Computed values

interstitial O in amorphous Ga-Zn oxide (Ga:Zn = 2:1), at a site where it rests at charge 0 as a peroxide ion, with O bonded to Ga at 1.90 Å, and O bonded to Zn at 2.05 Å, Zn at 2.08 Å, Ga at 2.19 Å by HISS (remark: a learned potential made the glass; not checked against measurements, and a related check on crystals missed; a single hole may be bound too weakly; one site in one model; includes a lasting rearrangement of the glass) → effective correlation energy U -0.58 eV